Crystal	Case	Theory	Remark	Segregation energy from a substitutional site in bulk NiSi (negative if bound) [eV]
Si-site Ru at the (110) twin boundary in NiSi (MnP structure type)	one Si atom replaced by solute per 0.68 nm² of GB, 1.9 Å from the boundary plane	r2SCAN	not checked against measurements	-0.53